Computed values

r2SCAN run on AlGaSc2 in Cmcm (remark: the magnetic order is undecided) finished: maximum atomic magnetic moment μ_max = 0.11 μB, net magnetization = 0.06 T, unsigned degree of spin polarisation at EF = 25 %, energetic preference for ferromagnetism over the lowest-lying alternative ordering = 3.8 meV per magnetic atom
BEEF-vdW run on F3LiPd in R3c finished: maximum atomic magnetic moment μ_max = 1.25 μB, net magnetization = 0.00 T, energetic preference for ferromagnetism over the lowest-lying alternative ordering = -109 meV per magnetic atom
r2SCAN+U+rVV10 run on Cl7Co2Ti in P2/c (remark: the magnetic order is undecided) finished: maximum atomic magnetic moment μ_max = 2.67 μB, net magnetization = 0.14 T
PBE run on RbCuCl3 (rubidium copper trichloride) in Pbcn finished: maximum atomic magnetic moment μ_max = 0.51 μB, net magnetization = 0.00 T, energetic preference for ferromagnetism over the lowest-lying alternative ordering = -6 meV per magnetic atom